Compound, Space group, System, Method, Remark, Result
TiNbN2, P4/mmm, -, DFT (PBEsol), -, DOS within ~0.4 eV of EF 0.458 states/eV per atom
CuSnO2, P4mm, "nanosheet, 1-layer", DFT-LDA, doubtful, DOS within ~0.2 eV of EF 0.237 states/eV per atom